ZnNiPr [P6̄2m]
functional: r2SCAN
energy width ΔE of the hyperbolic window: 0.00 eV
average interband dielectric loss factor ε″ over the 800–2500 nm band: 46

Ga₂ZnCuSr [I4̄m2]
functional: r2SCAN
energy width ΔE of the hyperbolic window: 0.00 eV
average interband dielectric loss factor ε″ over the 800–2500 nm band: 23